Simulation summary

sodium ruthenium oxide Na₃RuO₅ in #152 by DFT-r2SCAN => CBM effective mass 38.00 mₑ
potassium fluoride KF₄ in #127 by DFT-r2SCAN => CBM effective mass 1.80 mₑ
(ClO₂)GeF₅ in #20 by r2SCAN+rVV10 => CBM effective mass 17.00 mₑ
sodium copper zirconium selenide NaCuZrSe₃ in #62 by DFT-r2SCAN => CBM effective mass 0.94 mₑ
sodium tin bromide Na₂Sn₃Br₈ in #12 by r2SCAN+rVV10 => CBM effective mass 0.54 mₑ
hafnium niobium oxide HfNbO₄ in #65 by DFT-r2SCAN => CBM effective mass 1.40 mₑ
CuRuF7 in Imma by DFT-r2SCAN => CBM effective mass 19.00 mₑ
BaEu(CN₂)Br₂ in #8 by DFT-r2SCAN => CBM effective mass 0.50 mₑ
Be₂As₂O₇ in #15 by DFT-r2SCAN => CBM effective mass 0.58 mₑ
NaSr2IO6 in P21/c by DFT-r2SCAN => CBM effective mass 0.66 mₑ
copper iron gallium oxide Cu₂FeGaO₄ in #164 by r2SCAN+U => CBM effective mass 3.10 mₑ
RbKSb₂O₄ in #5 by DFT-r2SCAN => CBM effective mass 0.79 mₑ